Simulation summary

gaseous SnF(NH2)3, name: triamidofluorotin by PBE0-D3(BJ)//ωB97X-D3(BJ) (remark: not checked against measurements) => first vertical ionization energy 9.70 eV, first adiabatic ionization energy 8.85 eV, adiabatic EA 0.54 eV, VDE (anion) 2.01 eV
O vacancy with 2 Al in place of 2 Hf beside it near the interface of monoclinic HfO2(001) on amorphous SiO2, 0.7 Å from interface 1 in m-HfO₂ by HSE (remark: one site in one model) => total spin moment in charge state +2 0.00 Bohr magnetons
one Mn atom on free-standing monolayer h-BN with a four-atom hole (one N and its three neighbours) whose 6 rim atoms are replaced by O by rev-vdW-DF2 on r2SCAN+rVV10 geometries (remark: the same calculation in r2SCAN+rVV10 missed its lab check) => binding energy at the global-minimum site with respect to the free atom, positive if bound 0.23 eV, energy of the lowest-energy site referenced to the adatom on the pristine sheet -0.06 eV
amorphous ternary oxide containing indium and zinc in a mole ratio of 2 to 1, O atom (bonded to 2 In and 2 Zn at 1.98 to 2.34 Å), defect-free, melt-quenched sample 2 by LAK on r2SCAN geometries (remark: such values missed their lab check; a learned potential made the glass) => ¹⁷O quadrupole coupling C_Q (eQV_zz/h) -2.37 MHz
AlAu₂Zr₃ (Fd3̄m, cubic), r²SCAN geometry by r2SCAN+SOC + Boltzmann transport with a constant relaxation time (remark: the same calculation in r2SCAN missed its lab check on Hall coefficients for a constant mean free path) => ordinary low-field Hall coefficient R_H at 295 K (negative for electrons) 16.8 ×10⁻¹⁰ m³/C
the gas-phase dissociative ionization e⁻ + Ge(allyl)Cl3 → GeCl3 + allyl⁺ + 2 e⁻ by B2GP-PLYP-D3(BJ)//ωB97X-D3(BJ) (remark: not checked against measurements) => thermodynamic energy threshold E_thr at 0 K 10.71 eV
gas-phase reaction TaCl4(OiPr) → TaCl3(OiPr) + Cl by a collision-limit estimate on CCSD(T)//PBE0-D3(BJ) (remark: not checked against measurements) => log10 of the upper limit to the high-pressure-limit rate constant (s⁻¹) at 200 °C -23.9, log10 of the upper limit to the high-pressure-limit rate constant (s⁻¹) at 300 °C -16.7, log10 of the upper limit to the high-pressure-limit rate constant (s⁻¹) at 400 °C -11.6
hcp Ru(101̄0) on both sides of 6.9 N atoms per nm², lower layer first, close-packed rows parallel by RPBE (remark: the same calculation in r2SCAN missed its lab check; an idealized interface) => minimum work of separation 2.87 J/m²
amorphous-phase In₂O₃, O atom (of a hydroxyl; neighbours In at 2.18 Å (which has 5 O), In at 2.20 Å (6 O), In at 2.25 Å (5 O); H at 0.972 Å; 0.97 Å from the defect) at interstitial H (charge +1; as a hydroxyl; nearest metals In at 2.6 Å, In at 2.6 Å, In at 2.7 Å, In at 3.1 Å and In at 3.3 Å), 1 eV line broadening, absolute energy scale set by the measured peak of ZnO by r2SCAN with a full core hole (remark: not checked against measurements; a learned potential made the glass) => maximum cross-section σ_max of the 1st of 3 O K-edge absorption peaks 1.53 Mb, O K-edge XAS peak cross-section (peak 2 of 3) 0.97 Mb, O K-edge XANES intensity at the top of peak 3 of 3 (as a cross section) 0.37 Mb
polar orthorhombic (Pca21) HfO₂ with Ti on 12.5% of the cation sites, σ = 0, Hf₂₈Ti₄O₆₄ SQS (one configuration), homogeneous P reversal through P4_2/nmc by r2SCAN+rVV10 (remark: this method missed its lab check; the tetragonal structure is distorted; real films switch at far lower fields) => intrinsic E_c from the steepest slope of the path (forward) 9.6 MV/cm, intrinsic coercive field from the maximum slope of the switching path, backward 17.5 MV/cm
tantalum metal (Im3̄m, cubic), O–vacancy complex, equilibrated vacancies, P_O₂ = 1 bar, provided no compound phase forms by r2SCAN+rVV10 on rescaled r2SCAN geometries (remark: not checked against measurements; beyond the dilute limit, so only a formal value) => log₁₀ c_eq (dissolved O atoms per host atom, T = 100 °C) 22.9, log₁₀ c_eq (dissolved O atoms per host atom, T = 400 °C) 11.0, log₁₀ c_eq (dissolved O atoms per host atom, T = 800 °C) 5.5
gaseous Ni(NMe2)2, name: bis(dimethylamido)nickel by ωB97M-V//ωB97X-D3(BJ) (remark: not checked against measurements) => VDE (anion) 1.42 eV
silicon (001) (clean, 2x1 reconstruction), band of the bend of GeH bonded to Ge and two Si (2 modes per cell) at the reacting site after the step SiH2Cl2(g) → SiHCl2* + H* (at the two atoms of one dimer (bare Ge and bare Ge)), 2.4 nm² per periodic cell by rev-vdW-DF2 (remark: not checked against measurements; the product may have lower forms) => IR intensity per cell with the field normal to the surface 0.1 km/mol
amorphous oxide with a metal composition of In:Ga:Zn = 5:1:6, Zn atom (bonded to 4 O; 3.84 Å from the defect) at an O vacancy holding two H (charge 0; as two H on metals; the missing O was bonded to 2 In and 1 Ga; nearest metals Ga at 1.8 Å, In at 2.1 Å, Zn at 3.0 Å, In at 3.2 Å and Zn at 3.4 Å) by HSE06 on r2SCAN geometries (remark: such values missed their lab check; a learned potential made the glass; includes a lasting rearrangement of the glass; the sign means little, as η is near 1) => ⁶⁷Zn quadrupole coupling C_Q (eQV_zz/h) 14.4 MHz
transition state for SiCl(CH₃)₃ + SiH₃NHSiH₃ → Si(CH₃)₃(N(SiH₃)₂) + HCl in the gas phase, singlet path; second reactant: a molecular model of an imide bridge; surface modeled: silicon nitride by ωB97X-D3(BJ) => breaking Si–Cl bond length 2.37 angstrom, Si-Cl Mayer bond order (breaking bond) 0.72, breaking H–N bond length 1.03 angstrom, H-N Mayer bond order (breaking bond) 0.82, Si-N distance (forming bond) 2.09 angstrom, Mayer bond order between the bond-forming Si and N atoms 0.57
process PbI₄(g) + e⁻ → PbI₃⁺(g, rearranged) + I(g) + 2e⁻ by CCSD(T)//ωB97X-D3(BJ) (remark: not checked against measurements) => thermodynamic energy threshold E_thr at 0 K 9.22 eV
trigonal LN, N incorporated on the O sublattice by r2SCAN with HSE06 band edges (remark: an unsure finite-size correction; the host's gap is unsure; this method missed its lab check) => (5+/4+) thermodynamic transition level above the valence band edge 1.62 eV, (5+/4+) thermodynamic transition level below the conduction band edge 3.41 eV
the sublimation 1/2 Ga2(tBu)4(CH5N2)2(s) → GaC9H23N2(g) (CH5N2 has SMILES CN[NH-]), molecular crystal, space group P21/c, 4 formula units per primitive cell by PBE0-D4//rev-vdW-DF2 (remark: the same calculation in rev-vdW-DF2 missed its lab check on differences between like compounds) => magnitude of the static lattice energy (vibrations neglected) 145.5 kJ/mol, enthalpy of sublimation at 298 K, estimated as the static sublimation energy minus 2RT 140.6 kJ/mol
LaTe2 (Pma2), r2SCAN structure, axes b < a < c by r2SCAN+SOC (remark: without dispersion, so weakly bound layers or chains may lie too far apart; its Fermi surface is small, so slight doping could change this greatly) => ballistic conductance per unit area across the (001) plane 0.00456 ×10¹⁵ S/m², ballistic conductance per unit area across the (100) plane 0.0253 ×10¹⁵ S/m², ballistic conductance per unit area across the (010) plane 0.0187 ×10¹⁵ S/m², ballistic conductance per unit area across the (110) plane 0.0182 ×10¹⁵ S/m², ballistic conductance per unit area across the (101) plane 0.0189 ×10¹⁵ S/m², ballistic conductance per unit area across the (011) plane 0.0171 ×10¹⁵ S/m²
4H-silicon carbide (P6₃mc, hexagonal), Cu incorporated on the Si sublattice, 4H polytype, charge -1, spin 1, on the hexagonal site of Si, about C3v symmetry, nucleus: Cu with 4 C at 2.00 to 2.03 Å, part of the defect and with the most spin by HSE (remark: transition-metal guests' couplings missed their lab check; not fully relaxed; much of the isotropic part may be the PAW potential's error; the orbital term is left out, and may be large) => copper-63 hyperfine interaction along the principal axis of weakest coupling -95.4 MHz, middle-magnitude principal ⁶³Cu HFCC -95.4 MHz, ⁶³Cu principal hyperfine coupling constant (largest in magnitude) -252 MHz, core-polarization contribution to the isotropic hyperfine coupling constant of ⁶³Cu -64.1 MHz
gas-phase reaction Al(CH3CH(CH3)O)I2 → Al(CH3CH(CH3)O)I + I by a collision-limit estimate on ωB97M(2)//PBE0-D3(BJ) with Lindemann falloff (remark: not checked against measurements) => log10(k_max / s⁻¹) at 300 °C in 100 Pa N₂, with k_max an upper bound on the rate constant -13.7
amorphous ternary oxide containing gallium and zinc in a mole ratio of 2 to 1, O atom (neighbours Ga at 1.81 Å (which has 4 O), Ga at 1.86 Å (3 O), Zn at 1.98 Å (5 O); 2.92 Å from the defect) at an O vacancy (charge +1; the missing O was bonded to 2 Ga and 2 Zn; nearest metals Ga at 1.8 Å, Zn at 2.1 Å, Ga at 2.4 Å, Zn at 2.5 Å and Ga at 3.4 Å) by HSE06 on r2SCAN geometries (remark: a learned potential made the glass; this form is never the stable one in HSE06) => spin-up minus spin-down s-electron count in the atomic PAW sphere 0.006 electrons, p-orbital spin population in the atom's PAW sphere 0.049 electrons
an isolated pair of neutral Ti and Pb atoms, lowest electronic state found, classical scattering by the repulsive part of the potential, Pb striking Ti at rest, by laboratory energy by scalar-relativistic r2SCAN (remark: not checked against measurements) => S_n(E = 533 eV) 805 eV Å², S_n(E = 1599 eV) 1480 eV Å², S_n(E = 5329 eV) 2650 eV Å², S_n(E = 15986 eV) 4240 eV Å²
amorphous SiO₂ with 4.1 OH/nm², reaction [C4H7O2]* + HfCl4 → Cl* + [C4H7O2]HfCl3 at a full inhibitor layer of butanoic acid (bound by nPrCOOH + OH* → C4H7O2* + H2O; 3.4 per nm²), less one molecule per cell,, in-plane cell area 1.45 nm² by ωB97M-V//r2SCAN+rVV10 (remark: not checked against measurements; a higher saddle may lie on the way; an unconfirmed saddle; one patch of a glass that a learned potential made; the slab has a lower form) => transition-state energy relative to the separated reactants -0.04 eV, reaction barrier from the adsorbed state 1.93 eV